Simulation summary

With r²SCAN, we obtain for Zr3O2 (Cmc21) a ΔHf of -2.33 eV per atom.
With r2SCAN+U, we obtain for GaNiF5 (C2, monoclinic) a ΔHf of -2.64 eV per atom.